Simulation summary

Task: estimate the r²SCAN result for LiInPb2 [P4/mmm].
Answer: modulus of rigidity (G) 12 GPa and Young's modulus E 32 GPa

Task: estimate the PBEsol, with HSE06's band energies result for AgAl3As2Se2 [P-4m2].
Answer: μ(m*_DOS/m_0)^(3/2) for holes 45 cm²/(V s) and hole mobility perpendicular to the c axis in a tetragonal, trigonal or hexagonal crystal 63 cm²/(V s)

Q: What does r2SCAN, for the best-conducting or the mean polarisation give for Bi7Ga2O11 [Aem2] (wavelength: 555, thickness: 200)?
A: The energy of the first plasmon for the polarisation of highest conductivity or averaged over polarisations is 1.04 eV.

Task: estimate the r²SCAN result for MgSe2 [Pnnm] (temperature: 300).
Answer: lattice thermal conductivity κ_L in the c direction at room temperature from the phonon BTE with the r2SCAN functional 8.88 W/m·K